Computed values

crystal  system  functional  remark  result
NiSi2(223) slab  fluorite-type, no reconstruction, stepped surface with (111) terraces ending in a full Si-Ni-Si layer, edge termination ranked third in stability by PBEsol at the midpoint of the chemical potential range, minimum coordination number 4 (on Ni), Si-deficient by 1 atom per period with respect to the crystal and its terraces  LDA on rescaled PBEsol geometries  not checked against measurements  surface energy γ (chemical potentials midway between the pure elements' limits) 1.56 J/m2
polar Pca2₁ phase of HfO2 with 3.12 cat.% Be and compensating vacancies on 1.56% of O sites  no applied stress, one quasirandom Hf31BeO63 supercell, single-domain homogeneous reversal by way of the T phase (P4_2/nmc)  r²SCAN+rVV10  the tetragonal structure is distorted  mean anion travel with respect to the cation sublattice 0.542 angstrom; Z* of an anion averaged over its travel -1.95 e